Calculated properties

## wurtzite AlN [P63mc], Mg on Al's site next to a vacancy of N, charge +1, spin 1/2, about Cs symmetry, nucleus: Al with 3 N at 1.83 to 1.85 Å, with the most spin, mean of 2 alike
DD-PBE0 on HSE06 geometries results
remark: the isotropic part lacks core polarization
isotropic ²⁷Al hyperfine coupling a: 58.8 MHz
axial ²⁷Al hyperfine coupling b (A∥ = a + 2b): 13.5 MHz

## alpha-Al2O3 [R-3c], C on O's site next to Ga on Al's site, charge +1, spin 1/2, about C1 symmetry, nucleus: Al with 6 O at 1.81 to 2.00 Å, 2.93 Å from the atom with the most spin
HSE06 hybrid DFT results
remark: this charge is never the stable one; the isotropic part lacks core polarization
isotropic ²⁷Al hyperfine coupling a: 13.7 MHz
axial ²⁷Al hyperfine coupling b (A∥ = a + 2b): 1.67 MHz